Simulation summary

crystal; space group; method; mean Bader charge (Sr) [e]; mean Bader charge (La) [e]; mean Bader charge (Au) [e]; mean Bader charge (Zn) [e]
SrLaAuZn; F-43m; r2SCAN; 1.30; 1.35; -1.66; -0.98